First-principles data

crystal & symmetry & system & theory & remark & result \\
\hline
(11-20)-oriented AgIn$_{3}$La$_{2}$ surface & P3m1, #156 & 4.9 Å film & r²SCAN+SOC & doubtful: it includes the strain energy of another functional's geometry & surface formation energy 1.0 J m⁻² \\
C$_{2}$Mg & P4$_{2}$/mnm, #136 & substitutional Au on the Mg site (AuMg), 1 in 16 & hybrid DFT (HSE06) & - & calculated largest gap near E$_{F}$ 1.465 eV; calculated HOMO-LUMO energy gap ΔE$_{HL}$ 1.465 eV; net μ$_{spin}$ per cell 1 μ_B; largest on-site spin moment 0.398 μ_B \\